LiH4PCO3 [P21/c] by r2SCAN+D3(BJ) → calculated E_g (direct) 6.748 eV
C8H10P2 [No. 14], at 4 GPa by M06-SX → calculated band gap 4.30 eV
Ca2SiSe4 [No. 65] by GW (G0W0 from r2SCAN) → calculated E_g (direct) 1.317 eV, median photon energy of the optical transitions 6.707 eV
In2Ga2AsSb3 [No. 99] by DFT-PBEsol → cell length a 4.130 Å, length of lattice vector c 11.50 Å, ρ_calc 6.852 g/cm3, mean distance to the closest neighbouring atom 2.744 Å
Nb2CrMn3Ni6 intermetallic [No. 12] by DFT-PBEsol (remark: doubtful) → volume 11.8 Å3/atom
HfTiVTe6 (hafnium titanium vanadium telluride) [No. 156], (0001) biaxial strain, ε_∥ = +1.6%, ε_⊥ = 0 by TM → calculated band gap 0.00 eV
Pb4GeSTe4 [No. 107] by DFT-HSE06 → calculated band gap 0.96 eV
Fe3Pd5 intermetallic [No. 65], spin-unpolarized by DFT (LDA) (remark: doubtful: it includes the strain energy of another functional's geometry) → total energy with respect to the ferromagnetically initialised solution 524.2 meV per Fe atom
Cr2Co3Ir3 intermetallic [No. 69], +2.25% [100] uniaxial strain, lateral dimensions fixed by DFT-r2SCAN (remark: doubtful) → calculated band gap 0.00 eV
Ti3CoPt2Si3 (titanium cobalt platinum silicide) [No. 156], biaxially strained by +1% in the (0001) plane by revTPSS → density of electronic states g(E) within roughly 0.2 eV on either side of the Fermi level 0.596 states/eV per atom
Cd4SSe2Te [P4/mmm], at 4.5 GPa by DFT-PBEsol → volume 21.7 Å3/atom
IrRh6Cd intermetallic [No. 123], fixed IrRh6Zn cell by r2SCAN+SOC (remark: doubtful: the average over energy may be far from the value at the Fermi level itself, and can even change the other way) → density of electronic states g(E) within roughly 0.2 eV on either side of the Fermi level 0.953 states/eV per atom